Calculated properties

1. CsCl-type AlIr: DFT-LDA density of states N(E) averaged over approximately E<sub>F</sub> ± 0.2 eV 0.260 states/eV per atom, avg. Fermi velocity v<sub>F</sub> 3.731 10⁵ m/s